Calculated properties

We ran LAK on r2SCAN geometries on an O atom (bonded to 2 In and 2 Zn at 1.94 to 2.35 Å) in In-Ga-Zn oxide (amorphous, 2:3:1 metal atomic ratio) (quenched sample no. 4, free of defects) (remark: such values missed their lab check; a learned potential made the glass) and found that its electric quadrupole coupling constant C_Q of the O-17 nucleus is -2.96 MHz.

When an O atom (bonded to 3 Ga; 2.83 Å from the defect) (the higher in coupling of 2 such) at an O vacancy holding one H (charge -1; as H on metal; the missing O was bonded to 2 Ga and 1 Zn; nearest metals Ga at 1.6 Å, Ga at 1.6 Å, Zn at 2.3 Å, Ga at 2.9 Å and Ga at 3.1 Å) in amorphous Ga-Zn-O with Ga:Zn = 5:1 is calculated with HSE06 on r2SCAN geometries (remark: such values missed their lab check; a learned potential made the glass; metals trap two of the electrons), the electric quadrupole coupling constant C_Q of the O-17 nucleus is 6.18 MHz.

We ran LAK on r2SCAN geometries on an O atom (bonded to 2 Ga and 1 Zn; 3.04 Å from the defect) at an O vacancy (charge +2; the missing O was bonded to 2 Ga and 1 Zn; nearest metals Ga at 2.0 Å, Ga at 2.4 Å, Zn at 2.7 Å, Ga at 3.5 Å and Ga at 3.7 Å) in amorphous Ga-Zn oxide (Ga:Zn = 1:1) (remark: such values missed their lab check; a learned potential made the glass; the sign means little, as η is near 1) and found that its electric quadrupole coupling constant C_Q of the O-17 nucleus is 4.78 MHz.

When an O atom (bonded to 2 Ga and 1 Zn at 1.86 to 2.09 Å) in amorphous Ga-Zn-O with Ga:Zn = 2:1 (quenched sample no. 3, free of defects) is calculated with r2SCAN with semicore states (remark: such values missed their lab check; a learned potential made the glass), the electric quadrupole coupling constant C_Q of the O-17 nucleus is 4.89 MHz.

We ran HSE06 on r2SCAN geometries on an O atom (bonded to 3 In and 1 Zn; 3.34 Å from the defect) at interstitial H (charge -1; as a hydroxyl; nearest metals Zn at 2.5 Å, In at 2.6 Å, In at 2.6 Å, In at 2.7 Å and In at 3.1 Å) in amorphous In-Zn-O with In:Zn = 5:1 (remark: such values missed their lab check; a learned potential made the glass; it may ionize in a larger cell; metals trap two of the electrons, and in HSE06 such forms are almost never as stable as charge +1; includes a lasting rearrangement of the glass) and found that its electric quadrupole coupling constant C_Q of the O-17 nucleus is -2.14 MHz.

When an O atom (bonded to 3 In and 2 Zn at 2.00 to 2.54 Å) in amorphous In-Zn-O with In:Zn = 2:1 (quenched sample no. 5, free of defects) is calculated with LAK on r2SCAN geometries (remark: such values missed their lab check; a learned potential made the glass), the electric quadrupole coupling constant C_Q of the O-17 nucleus is 2.45 MHz.

When an O atom (bonded to 3 Ga; 2.89 Å from the defect) at an O vacancy holding one H (charge -1; as H on metal; the missing O was bonded to 2 In and 2 Ga; nearest metals In at 1.8 Å, Ga at 2.0 Å, In at 2.1 Å, Ga at 2.5 Å and Ga at 3.7 Å) in amorphous In-Ga-O with In:Ga = 1:2 is calculated with LAK on r2SCAN geometries (remark: such values missed their lab check; a learned potential made the glass; metals trap two of the electrons, and in HSE06 such forms are almost never as stable as charge +1), the electric quadrupole coupling constant C_Q of the O-17 nucleus is 4.85 MHz.

We ran r²SCAN on an O atom (neighbours In at 2.06 Å (which has 6 O), In at 2.06 Å (6 O), In at 2.13 Å (6 O); 3.76 Å from the defect) at interstitial H (charge -1; as H on metal; nearest metals Ga at 1.5 Å, In at 2.3 Å, Ga at 3.4 Å, Ga at 3.7 Å and Zn at 3.8 Å) in In-Ga-Zn oxide (amorphous, 3:2:1 metal atomic ratio) (remark: such values missed their lab check; a learned potential made the glass; usually not the lowest form at this charge; includes a lasting rearrangement of the glass) and found that its electric quadrupole coupling constant C_Q of the O-17 nucleus is 4.34 MHz and its electric-field-gradient (EFG) asymmetry η is 0.46.